When HCHO adsorbed on Al/Cu-terminated θ-CuAl2(101) is calculated with optB88-vdW//rev-vdW-DF2 (remark: the same calculation in rev-vdW-DF2 missed its lab check on binding energies), the harmonic Gibbs free energy of adsorption at 10 Pa and 200 °C is -0.37 eV, the harmonic Gibbs free energy of adsorption at 10 Pa and 300 °C is -0.11 eV and the harmonic Gibbs free energy of adsorption at 10 Pa and 400 °C is 0.15 eV.